DFT results

When GaAlSe3 (space group C2/m) is calculated with PBEsol+D3(BJ) (remark: doubtful: it includes the strain energy of another functional's geometry), the formation energy is -0.62 eV per atom. When Hf₃Nb₂Se₈Te₂ (space group P3m1) (constrained to the Hf₃V₂Se₈Te₂ lattice) is calculated with DFT-PBE, the density of states within about 0.4 eV of the Fermi level is 0.403 states/eV per atom. We ran DFT-r2SCAN on AgBaF₃ (space group Pm-3m) and found that its calculated band gap is 0.67 eV. When tetragonal Pt₂Si (uniaxial strain ε = +1.2% along [100]) is calculated with DFT-PBEsol, the lattice constant c is 5.923 Å, the density is 15.10 g/cm³, the mean distance to the nearest neighbour is 2.455 Å, the shortest distance from Pt to its first shell of neighbours is 2.455 Å, the longest distance from Pt to its first shell of neighbours is 2.975 Å and the mean transverse strain is -0.486 %. In experiments on unstrained Pt2Si (I4/mmm), the density is 16.268 g/cm³ (X-ray). In experiments on unstrained Pt2Si (ZrH2 type, I4/mmm), a = 3.93, c = 5.92 Å. We ran DFT-PBE on InGaAlN₃ (space group Cm) (-1.2% (010) biaxial strain) and found that its lattice constant a is 12.08 Å, its lattice constant b is 3.322 Å, its lattice constant c is 7.760 Å, its density is 5.601 g/cm³, its mean distance to the nearest neighbour is 1.947 Å and its shortest distance from Al to its first shell of neighbours is 1.849 Å. When ordered Ge₀.₇₅Sn₀.₂₅ (space group P2₁/m) (+0.8% (001) biaxial strain) is calculated with DFT (LDA), the volume is 24.8 Å³ per atom. When KRbInAgCl6 (space group F-43m) is calculated with r2SCANh, the calculated smallest direct gap is 2.274 eV. We ran DFT-PBEsol on beta-brass (CuZn) (space group Pm-3m) (remark: doubtful) and found that its shear modulus (Hill average) is 38.06 GPa, its Young's modulus (Hill average) is 104.7 GPa, its elastic constant C11 is 147.0 GPa and its Poisson's ratio (Hill average) is 0.375. As measured, it has a shear modulus of 36.9 GPa (298 K, Hill average of single-crystal elastic constants, ultrasonic), a C11 of 129.1 GPa (bcc, single crystal, ordered) and a Poisson's ratio of 0.356 (298 K, adiabatic, Hill average of single-crystal elastic constants, ultrasonic). As measured, CuZn (bcc) has a Young's modulus of 98.067 GPa (polycrystal). We ran DFT-r2SCAN on cubic Laves phase Au₂Pb (+0.8% (001) biaxial strain) and found that its calculated band gap is 0.00 eV. Experiment gives unstrained Au2Pb (Fd-3m) a band gap of 0 eV (a metal, no gap). We ran DFT-PBE on Cd₃SSeTe (space group P3m1) and found that its bulk modulus is 43 GPa. We ran DFT-r2SCAN on Pb3Ti2SnO9 (space group P4/mmm) and found that its formation energy is -2.23 eV per atom. We ran MACE-MPA-0 (machine-learned potential) on SrClI (space group F-43m) and found that its lowest optical phonon at the zone centre (negative if imaginary) is 82.79 cm⁻¹. We ran DFT-PBE on InGa7P5As3 (space group Cm) (+2% uniaxial strain along [010]) and found that its lattice constant a is 26.11 Å, its lattice constant b is 4.075 Å, its lattice constant c is 6.885 Å, its density is 4.470 g/cm³, its mean distance to the nearest neighbour is 2.416 Å and its shortest distance from As to its first shell of neighbours is 2.476 Å. When corundum-type In2O3 (space group R-3c) is calculated with DFT-PBEsol (remark: doubtful), the hole mass (harmonic mean over directions) is 1.624 m_e. We ran r2SCAN+D3(BJ) on LuOBiS2 (space group P4/nmm) (on the lattice of LaOBiS2) and found that its calculated band gap is 1.10 eV. We ran SevenNet-0 (machine-learned potential) on zinc blende GaBi (space group F-43m) (remark: without LO-TO splitting) and found that its highest zone-center phonon frequency is 152 cm⁻¹.